Computed values

ZrGeO4 (space group C2/c, monoclinic), substitutional Cu impurity at the Zr site (CuZr), substituted fraction x = 1/4
functional: DFT (r2SCAN)
net spin moment of the cell: 3 μB
largest spin moment on one atom: 0.939 μB

KVS2O8 (space group R-3, rhombohedral), neutral native S interstitial (S_i), 36 atoms per supercell
functional: DFT (r2SCAN)
net spin moment of the cell: 6 μB
largest spin moment on one atom: 1.664 μB

hexagonal LiO (space group P63/mmc), Co substituting for Li (site 1 of 2), 1 in 36
functional: vdW-DF-C09
net spin moment of the cell: 2 μB
largest spin moment on one atom: 1.805 μB

Cs2Sr2PAs (space group P4mm, tetragonal), neutral missing Cs atom (VCs) (next to 1 P), 24 atoms per supercell
functional: DFT (LDA)
remark: doubtful: the moment doesn't fit the electron count, so bands are partly filled on this k-mesh
net spin moment of the cell: 0.627 μB
largest spin moment on one atom: 0.036 μB

gadolinium oxide (GdO2) (space group C2/m, monoclinic), substitutional N impurity at the O site (NO) (4-fold site), substituted fraction x = 1/16
functional: DFT-PBEsol
net spin moment of the cell: 55 μB
largest spin moment on one atom: 6.847 μB

zinc-blende GaN, substitutional Te impurity at the Ga site (TeGa), substituted fraction x = 1/16
functional: BLYP+D3(BJ)
remark: doubtful
net spin moment of the cell: 0.405 μB
largest spin moment on one atom: 0.057 μB

nickel tantalum oxide (NiTa2O6) (space group P42/mnm, tetragonal), substitutional Co impurity at the Ni site (CoNi), substituted fraction x = 1/4
functional: DFT (r2SCAN)
net spin moment of the cell: 9 μB
largest spin moment on one atom: 2.640 μB

2H-ZnS, substitutional Re impurity at the Zn site (ReZn), substituted fraction x = 1/24
functional: SOGGA
net spin moment of the cell: 0.997 μB
largest spin moment on one atom: 0.532 μB

trirutile Li2TiF6, substitutional O impurity at the F site (OF) (site 1 of 2), 4.17% O substitution
functional: SCAN+rVV10
net spin moment of the cell: 1 μB
largest spin moment on one atom: 0.750 μB

yttrium molybdenum oxide (Y6MoO12) (space group R-3, rhombohedral), substitutional Hf impurity at the Y site (HfY), substituted fraction x = 1/12
functional: mTASK
net spin moment of the cell: 1 μB

ICl (space group Cm), neutral I vacancy (next to 1 Cl and 1 I), 32-atom cell
functional: rVV10
net spin moment of the cell: 0.956 μB
largest spin moment on one atom: 0.103 μB

Hf2Sn2S5Se3 (space group P3m1, trigonal), substitutional Al impurity at the Sn site (AlSn) (next to 3 S and 3 Se), substituted fraction x = 1/6
functional: vdW-DF-C09
remark: doubtful
net spin moment of the cell: 0.133 μB
largest spin moment on one atom: 0.036 μB

yttrium scandium indium nitride (YScIn2N4) (space group P2/m, monoclinic), substitutional Ti impurity at the Sc site (TiSc), substituted fraction x = 1/4
functional: DFT-PBEsol
remark: doubtful: the moment doesn't fit the electron count, so bands are partly filled on this k-mesh
net spin moment of the cell: 0.669 μB
largest spin moment on one atom: 0.331 μB

uranium vanadium oxide (UV2O6) (space group P-31m, trigonal), substitutional In impurity at the vanadium site (In_V), substituted fraction x = 1/6
functional: HISS
net spin moment of the cell: 10 μB
largest spin moment on one atom: 1.441 μB

ScGeSb3Te7 (space group P3m1), Si substituting for Sb (site 3 of 3), 1 in 9
functional: hybrid DFT (HSE06)
remark: doubtful
net spin moment of the cell: 0.500 μB
largest spin moment on one atom: 0.074 μB

Ga2Al2P3Sb (space group P3m1, trigonal), substitutional Ge impurity at the Al site (GeAl) (next to 3 P and 1 Sb), 25% Ge substitution
functional: DFT (r2SCAN)
remark: doubtful
net spin moment of the cell: 0.281 μB
largest spin moment on one atom: 0.098 μB

Ag2FeGeSe4 (space group Pm, monoclinic), substitutional Al impurity at the Ge site (AlGe), substituted fraction x = 1/4
functional: r²SCAN+rVV10
remark: doubtful
net spin moment of the cell: 0.059 μB
largest spin moment on one atom: 3.487 μB

barium zirconium titanium oxide (Ba3Zr2TiO9) (space group P-3m1, trigonal), substitutional Gd impurity at the Ba site (GdBa) (site 2 of 2), substituted fraction x = 1/9
functional: DFT (r2SCAN)
remark: doubtful
net spin moment of the cell: 6.221 μB
largest spin moment on one atom: 6.918 μB

In3Ga5Se4S4 (space group P1, triclinic), substitutional P impurity at the S site (PS) (site 2 of 4), substituted fraction x = 1/8
functional: DFT (LDA)
remark: doubtful
net spin moment of the cell: 0.496 μB
largest spin moment on one atom: 0.105 μB

tungsten oxide (WO3) (space group P-421m, tetragonal), substitutional Sc impurity at the W site (ScW), substituted fraction x = 1/8
functional: DFT-PBEsol
net spin moment of the cell: 2.994 μB
largest spin moment on one atom: 0.645 μB

Al7P3As3Sb (space group Imm2, orthorhombic), neutral missing As atom (VAs) (site 3 of 3), 28 atoms per supercell
functional: hybrid DFT (HSE06)
remark: doubtful
net spin moment of the cell: 0.000 μB
largest spin moment on one atom: 0.000 μB

In4Al3PAs6 (space group R3m), neutral Al-on-As antisite (site 3 of 6), 42-atom cell
functional: DFT (r2SCAN)
remark: doubtful: the moment doesn't fit the electron count, so bands are partly filled on this k-mesh
net spin moment of the cell: 0.667 μB
largest spin moment on one atom: 0.095 μB

α-CaF2, substitutional Ta impurity at the Ca site (TaCa), substituted fraction x = 1/8
functional: r²SCAN+rVV10
net spin moment of the cell: 1.074 μB
largest spin moment on one atom: 0.697 μB

Cd3O2S (space group Cc, monoclinic), substitutional Au impurity at the Cd site (AuCd) (next to 3 O), substituted fraction x = 1/18
functional: BEEF-vdW
net spin moment of the cell: 1 μB
largest spin moment on one atom: 0.295 μB